Computed values

additional germanium atom in the amorphous SiO$_2$ matrix, E$_F$ − E$_{VBM}$ = E$_g$/2
functional: PBEsol on r2SCAN geometries
remark: not checked against measurements; a learned potential made the glass; no lower charge was tried
lowest-energy charge state: 0.00 e

β-Si$_3$N$_4$(0001) (6.0 NH$_2$/nm², 6.0 NH/nm²), N atom (in C4H14N3Zr; bonded to 2 C and Zr; one of 2 alike) of the adsorbed product of the step N-Zr(NMe2)3* + NH3 → N-Zr(NH2)(NMe2)2* + HNMe2 (earlier: Zr(NMe2)4 binds at N-H and loses NMe2 as HNMe2), at a coverage of 0.67/nm²
functional: r2SCAN+rVV10
remark: the product may have lower forms
smallest bonded N–C distance: 1.44 Å
N-C bond length (max): 1.45 Å
internuclear distance of the nitrogen-zirconium bond: 2.06 Å
Δz above the uppermost heavy atom of the adsorbate-free surface: 3.0 Å